DFT results

formula & space group & system & method & remark & result \\
\hline
Hf$_{4}$GaC$_{2}$ (hafnium gallium carbide) & Cmcm & (130)-oriented surface & DFT (r2SCAN) & - & adsorption energy of whole H2O in r2SCAN -1.03 eV \\
Pt$_{2}$CdSb (platinum cadmium antimonide) & Pbcm & - & HSE06 with spin-orbit coupling & - & calculated band gap 0.0 eV \\
TiWSi (titanium tungsten silicide) & P-62m & (10-10)-oriented surface & DFT (r2SCAN) & - & work function 4.4 eV \\
intermetallic Cu$_{5}$Zn$_{8}$(100) surface & I-43m & - & DFT (r2SCAN) & - & surface energy 1.5 J/m² \\
Ni$_{2}$Mn$_{3}$O$_{8}$ (nickel manganese oxide) & C2/m & (100)-oriented surface & r²SCAN+U+rVV10 & - & ionization energy 5.9 eV \\
AlB2-type hafnium diboride(10-11) surface & P6/mmm & - & DFT (r2SCAN) & on (10−11), C next to Hf, H to B and Hf & barrier to splitting adsorbed CH4 in r2SCAN 0.92 eV; barrier to splitting gaseous CH4 in r2SCAN 0.756 eV; energy of CH4's fragments side by side in r2SCAN -0.06 eV; transition-state energy for splitting CH4 in r2SCAN 0.76 eV \\
orthorhombic calcium chloride & Pnnm & - & DFT (r2SCAN) & - & shear modulus 14 GPa; Young's modulus 34 GPa \\
WTc$_{2}$P$_{12}$ (tungsten technetium phosphide) & C2/c & - & DFT (r2SCAN) & - & formation energy -0.4 eV per atom \\
BaO$_{6}$SnSrZr & F-43m & - & hybrid DFT (HSE06) & - & calculated band gap 6.1 eV \\
Al$_{6}$Ge$_{5}$ (aluminum germanide) & R-3c & - & DFT (r2SCAN) & - & volume 20 Å³ per atom \\
Hg$_{2}$ZnSe$_{3}$ (mercury zinc selenide) & Cc & - & r²SCANh & - & calculated band gap 0.5 eV \\
CuRh$_{2}$Se$_{4}$ (copper rhodium selenide) & Fd-3m & - & r²SCAN+rVV10 & - & volume 19 Å³ per atom \\
Cu$_{2}$SeSnTe$_{3}$Zn(10-1) surface & Cm & - & r²SCAN+rVV10 & - & surface energy 0.5 J/m² \\
Tl2CdTe2 & P21/c & (100) surface & DFT (r2SCAN) & on (100), nearest to Te and Tl & barrier to splitting gaseous H2 in r2SCAN 1.444 eV; energy of H2's fragments side by side in r2SCAN 1.35 eV; transition-state energy for splitting H2 in r2SCAN 1.44 eV \\
N$_{2}$O$_{11}$Zr$_{7}$ & P1 & - & G0W0 with spin-orbit coupling & - & calculated band gap 4.8 eV \\
intermetallic SrLa$_{3}$Ru & Pm-3m & - & DFT (r2SCAN) & - & magnetic moment 0.0 μB per atom \\
PrCu₃Ga₂ & Cmmm & - & DFT (r2SCAN) & - & volume 16 Å³ per atom \\
Tl$_{2}$BeCl$_{4}$ (thallium beryllium chloride) & P2$_{1}$/m & - & the study of doping limits (r²SCAN+rVV10, against HSE06's band edges) & - & n-type doping limit below the conduction-band bottom 1.03 eV \\
chromium dinitride & P6$_{3}$/mmc & Li$_{\mathrm{i}}$ & DFT (r2SCAN) & may include the filling of a band & binding energy of one added Li atom -1.85 eV; voltage for one added Li atom -1.85 V \\
Y$_{8}$Ta$_{8}$Pt$_{48}$C (yttrium tantalum platinum carbide) & I4mm & spin-paired calculation & DFT (r2SCAN) & - & volume 16 Å³ per atom \\
V2Rh5Si & Pbam & - & DFT (r2SCAN) & - & shear modulus 98 GPa; Young's modulus 259 GPa \\
Ta7S12 & C2/m & - & r²SCAN+rVV10 & the magnetic order is undecided & largest atomic moment 0.43 μB; magnetisation 0.02 T; size of the spin polarisation at Fermi level 37 %; lead of parallel spins over the best other order 0.0 meV per magnetic atom \\
Al$_{2}$C (aluminum carbide) & P6$_{3}$/mmc & (20-21)-oriented surface & DFT (r2SCAN) & - & surface energy 1.6 J/m² \\
Ag$_{2}$KS$_{4}$Sb & I-42m & - & DFT (r2SCAN) & - & formation energy -0.5 eV per atom \\
Mg$_{2}$CdZn$_{2}$S$_{5}$ (magnesium cadmium zinc sulfide) & I-4m2 & - & hybrid DFT (HSE06) & - & calculated band gap 3.4 eV \\
CaGeO$_{8}$P$_{2}$ & C2/c & - & DFT (r2SCAN) & - & density 3.63 g/cm³; energy above competing phases -6 meV/atom; cohesive energy 5.46 eV/atom \\
Sr$_{3}$CaIr$_{2}$O$_{9}$ (strontium calcium iridium oxide) & P2$_{1}$/c & - & DFT (r2SCAN) & - & formation energy -2.2 eV per atom \\
Ge$_{2}$O$_{5}$Sr & Cmce & - & DD-r²SCANH with spin-orbit coupling & - & excess of the least direct gap over the band gap by DD-r2SCANH 0.00 eV \\
C40 CrSi2 & P6222 & - & DFT (r2SCAN) & - & magnetic moment 0.0 μB per atom \\
HHfN$_{2}$Zr$_{2}$ & P-3m1 & - & r²SCAN+rVV10 & - & shear modulus 81 GPa; Young's modulus 215 GPa \\
CaCd$_{4}$Mg$_{8}$S$_{16}$Zn$_{3}$ & I-4m2 & - & r²SCANh & - & formation energy -1.4 eV per atom \\
PbZn$_{16}$Ti$_{7}$O$_{32}$ (lead zinc titanium oxide) & C2/m & - & r²SCANh & - & volume 11 Å³ per atom \\